Ru-Ir-Co compound Ru2Ir2Co (R3m, rhombohedral)
functional: GGA-PBEsol
mean atomic volume: 13.2 Å³ per atom

WGeO4 (Pnna, orthorhombic)
functional: GGA-PBEsol
conduction-band effective mass: 2.45 m_0

SbCl5 (antimony pentachloride) (P21/c, monoclinic), external pressure of 3 GPa
functional: r2SCAN+D3(BJ)
maximum distance from Cl to its first-shell neighbors: 2.589 Å
ΔV/V: -14.16 %

LiZnSeH (R-3m, rhombohedral)
functional: PBEsol+D3(BJ)
calculated bandgap energy: 2.12 eV

AgAlSiTe4 (I-4, tetragonal), uniaxial strain ∥ [001]: +2.4%, transverse dimensions constant
functional: LAK
E(ε) − E(0): 2.722 meV atom⁻¹
stress along the uniaxial loading direction (positive for tension): 1.091 GPa

Gd-Ag-Zn compound Gd2AgZn (P4/mmm, tetragonal), under biaxial strain of -1% in the (001) plane
functional: r²SCAN
average DOS within approximately ±0.2 eV of the Fermi level: 0.735 states/eV per atom
average Fermi velocity: 3.417 10⁵ m/s
spin polarization ratio near the Fermi energy: 17.71 %
max. atomic spin moment ms: 6.956 Bohr magnetons
E(ε) − E(0): 1.495 meV atom⁻¹
half-trace of the in-plane stress tensor (compression negative): -0.799 GPa

calcium iron lead oxide (Ca2FePbO6) (I4/m, tetragonal)
functional: r2SCAN-L
remark: not the ground state
total magnetic moment per atom: 0.21 Bohr magnetons per atom

magnesium cadmium zinc oxide (MgCdZn4O6) (P3m1, trigonal)
functional: TASK
conduction-band effective mass: 0.32 m_0

silver cadmium aluminum telluride (AgCdAlTe3) (Cm, monoclinic), under biaxial strain of +1.6% in the (001) plane
functional: GW (G0W0@HSE06)
calculated Eg (direct): 1.581 eV

YTi2BiO6 (I4mm)
functional: r²SCAN
average DOS within approximately ±0.2 eV of the Fermi level: 0.179 states/eV per atom
spin polarization ratio near the Fermi energy: 78.27 %
max. atomic spin moment ms: 0.807 Bohr magnetons

YAlO3 (Pnma)
functional: r²SCAN
length of lattice vector a: 5.322 Å
b lattice parameter: 7.376 Å
unit-cell edge length c: 5.180 Å
D_calc: 5.353 g cm⁻³
average nearest-neighbour interatomic distance: 1.972 Å
min. O–1NN distance: 1.897 Å
observed: a = 3.68 Å (perovskite, cubic or pseudocubic cell, on the paper's own axes), density = 5.35 g/cm³ (perovskite, from unit-cell volume)

indium gallium sulfide (InGaS3) (Cmc21, orthorhombic)
functional: r2SCAN+D3(BJ)
conduction-band effective mass: 0.24 m_0